Calculated properties

An In atom (neighbours O at 2.08, 2.09, 2.12, 2.14 and 2.19 Å; nearest metal Zn at 3.08 Å; 6.31 Å from the defect) at an O vacancy (charge +1; the missing O was bonded to 1 Ga and 2 Zn; nearest metals Ga at 1.8 Å, Zn at 1.9 Å, Zn at 2.2 Å, Zn at 3.2 Å and Zn at 3.5 Å) in low-density a-InGaZnO4 model with ρ = 5.53 g·cm⁻³ was studied in LAK on r²SCAN geometries (remark: not checked against measurements; a learned potential made the glass; the isotropic part lacks core polarization; this form is never the stable one in HSE06), where its isotropic ¹¹⁵In HFCC equals 69.2 MHz, its weakest principal hyperfine coupling to the indium-115 nucleus equals 65.5 MHz, its ¹¹⁵In hyperfine interaction along the principal axis of second-strongest coupling equals 65.9 MHz and its largest-magnitude principal value of the ¹¹⁵In hyperfine tensor equals 76.2 MHz.